Computed values

* NbO7Sc2V in Cm: HISS (remark: doubtful) hole mass (harmonic mean over directions) 3.011 m_e